Simulation summary

Crystal, Symmetry, System, Theory, Result
KNb3S6, P-3m1, "wavelength: 555, thickness: 200", r²SCAN, "lowest plasma energy ħω_p over all polarisations 0.03 eV; Ep,mid/Ep,max of the three principal plasma energies 1; power reflection coefficient at 555 nm 22 %; plasmonic quality factor −ε1/ε2 at 555 nm 0.00; lightness L* 54; CIE a* -1"
ZnHfF6, R-3, -, HSE06, calculated minimum direct band gap 9.16 eV